Within scalar-relativistic Hartree-Fock, an isolated pair of neutral Al and La atoms (lowest electronic state found, spin-unrestricted) (remark: unlike r2SCAN's) is found to have a net number of unpaired spins (0.25 Å apart) of 4, a net number of unpaired spins (0.6 Å apart) of 4 and a net number of unpaired spins (2.2 Å apart) of 4.
Within r2SCAN + T-matrix and Boltzmann transport, a Mn_Al center in wurtzite aluminum nitride (No. 186) (1 × 10^20 defects per cm^3, each with charge -1 and 5 unpaired electrons, no phonon scattering by free carriers) (remark: this method missed its lab check on dopants that give free carriers; the defect's scattering is probably a little low; leaves out scattering by the defect's spin or reorientation) is found to have a mean phonon-defect scattering rate from the force-constant change alone (2 THz) of 0.17 ns⁻¹, a mean phonon-defect scattering rate from the force-constant change alone (3 THz) of 0.91 ns⁻¹, a mean phonon-defect scattering rate from the force-constant change alone (4 THz) of 3.5 ns⁻¹, a mean phonon-defect scattering rate from the force-constant change alone (6 THz) of 70 ns⁻¹, a mean phonon-defect scattering rate from the force-constant change alone (8 THz) of 80 ns⁻¹ and a mean phonon-defect scattering rate from the force-constant change alone (12 THz) of 67 ns⁻¹.